## cubic CaMoO6Sr2 (space group #225), n-type conduction
r²SCAN+SOC results
absolute Seebeck coefficient S(T = 300 K) at doping level N = 1e+18 cm⁻³: -626 μV/K
absolute Seebeck coefficient S(T = 300 K) at doping level N = 1e+19 cm⁻³: -428 μV/K
absolute Seebeck coefficient S(T = 300 K) at doping level N = 1e+20 cm⁻³: -236 μV/K
absolute Seebeck coefficient S(T = 300 K) at doping level N = 1e+21 cm⁻³: -86 μV/K

## triclinic Lu4O12Zr3 (space group #1), n-type conduction
r²SCAN+SOC results
absolute Seebeck coefficient S(T = 300 K) at doping level N = 1e+18 cm⁻³: -689 μV/K
absolute Seebeck coefficient S(T = 300 K) at doping level N = 1e+19 cm⁻³: -491 μV/K
absolute Seebeck coefficient S(T = 300 K) at doping level N = 1e+20 cm⁻³: -297 μV/K
absolute Seebeck coefficient S(T = 300 K) at doping level N = 1e+21 cm⁻³: -120 μV/K

## Ca2Ta2O7 (space group C2/m), electrons
r²SCAN+SOC results
absolute Seebeck coefficient S(T = 300 K) at doping level N = 1e+18 cm⁻³: -752 μV/K
absolute Seebeck coefficient S(T = 300 K) at doping level N = 1e+19 cm⁻³: -554 μV/K
absolute Seebeck coefficient S(T = 300 K) at doping level N = 1e+20 cm⁻³: -356 μV/K
absolute Seebeck coefficient S(T = 300 K) at doping level N = 1e+21 cm⁻³: -156 μV/K

## monoclinic Cu2MgSe3SiTe (space group #8), hole-type charge carriers
HSE06+SOC results
absolute Seebeck coefficient S(T = 300 K) at doping level N = 1e+18 cm⁻³: 455 μV/K
absolute Seebeck coefficient S(T = 300 K) at doping level N = 1e+19 cm⁻³: 266 μV/K
absolute Seebeck coefficient S(T = 300 K) at doping level N = 1e+20 cm⁻³: 127 μV/K
absolute Seebeck coefficient S(T = 300 K) at doping level N = 1e+21 cm⁻³: 70 μV/K

## CaZnO2 (space group Pnma), electrons
HSE06+SOC results
absolute Seebeck coefficient S(T = 300 K) at doping level N = 1e+18 cm⁻³: -364 μV/K
absolute Seebeck coefficient S(T = 300 K) at doping level N = 1e+19 cm⁻³: -177 μV/K
absolute Seebeck coefficient S(T = 300 K) at doping level N = 1e+20 cm⁻³: -51 μV/K

## monoclinic Au2HfTe3 (space group #12), hole-type charge carriers
r²SCAN+SOC results
remark: The undoped crystal's own electrons and holes change the coefficient by 10 μV/K or more up to 10¹⁹ per cm³ at 600 K and up to 10²⁰ at 900 K, and the second set's often at heavier doping and lower temperature too. Those values, of which some even have their sign reversed, hang on the gap, and on giving electrons and holes the same relaxation time. r2SCAN usually makes a gap too narrow. HSE06 gives these bands a gap of 0.71 eV
absolute Seebeck coefficient S(T = 300 K) at doping level N = 1e+18 cm⁻³: 519 μV/K
absolute Seebeck coefficient S(T = 300 K) at doping level N = 1e+19 cm⁻³: 325 μV/K
absolute Seebeck coefficient S(T = 300 K) at doping level N = 1e+20 cm⁻³: 152 μV/K
absolute Seebeck coefficient S(T = 300 K) at doping level N = 1e+21 cm⁻³: 46 μV/K

## monoclinic Mg(ClO3)2·2H2O (space group #14), n-type conduction
HSE06+SOC results
absolute Seebeck coefficient S(T = 300 K) at doping level N = 1e+18 cm⁻³: -663 μV/K
absolute Seebeck coefficient S(T = 300 K) at doping level N = 1e+19 cm⁻³: -465 μV/K
absolute Seebeck coefficient S(T = 300 K) at doping level N = 1e+20 cm⁻³: -271 μV/K
absolute Seebeck coefficient S(T = 300 K) at doping level N = 1e+21 cm⁻³: -108 μV/K

## monoclinic Ge4S6Si (space group #9), n-type conduction
r²SCAN+SOC results
absolute Seebeck coefficient S(T = 300 K) at doping level N = 1e+18 cm⁻³: -583 μV/K
absolute Seebeck coefficient S(T = 300 K) at doping level N = 1e+19 cm⁻³: -385 μV/K
absolute Seebeck coefficient S(T = 300 K) at doping level N = 1e+20 cm⁻³: -192 μV/K
absolute Seebeck coefficient S(T = 300 K) at doping level N = 1e+21 cm⁻³: -56 μV/K

## cubic AlMgRhTi (space group #216), hole-type charge carriers
HSE06+SOC results
absolute Seebeck coefficient S(T = 300 K) at doping level N = 1e+18 cm⁻³: 742 μV/K
absolute Seebeck coefficient S(T = 300 K) at doping level N = 1e+19 cm⁻³: 544 μV/K
absolute Seebeck coefficient S(T = 300 K) at doping level N = 1e+20 cm⁻³: 348 μV/K
absolute Seebeck coefficient S(T = 300 K) at doping level N = 1e+21 cm⁻³: 169 μV/K

## Ba2HfO4 (space group I4/mmm), electrons
r²SCAN+SOC results
absolute Seebeck coefficient S(T = 300 K) at doping level N = 1e+18 cm⁻³: -419 μV/K
absolute Seebeck coefficient S(T = 300 K) at doping level N = 1e+19 cm⁻³: -227 μV/K
absolute Seebeck coefficient S(T = 300 K) at doping level N = 1e+20 cm⁻³: -81 μV/K
absolute Seebeck coefficient S(T = 300 K) at doping level N = 1e+21 cm⁻³: -46 μV/K

## monoclinic Bi2O2Se (space group #15), hole-type charge carriers
HSE06+SOC results
absolute Seebeck coefficient S(T = 300 K) at doping level N = 1e+18 cm⁻³: 643 μV/K
absolute Seebeck coefficient S(T = 300 K) at doping level N = 1e+19 cm⁻³: 445 μV/K
absolute Seebeck coefficient S(T = 300 K) at doping level N = 1e+20 cm⁻³: 256 μV/K
absolute Seebeck coefficient S(T = 300 K) at doping level N = 1e+21 cm⁻³: 115 μV/K

## orthorhombic K3NO4 (space group #62), n-type conduction
r²SCAN+SOC results
absolute Seebeck coefficient S(T = 300 K) at doping level N = 1e+18 cm⁻³: -422 μV/K
absolute Seebeck coefficient S(T = 300 K) at doping level N = 1e+19 cm⁻³: -230 μV/K
absolute Seebeck coefficient S(T = 300 K) at doping level N = 1e+20 cm⁻³: -78 μV/K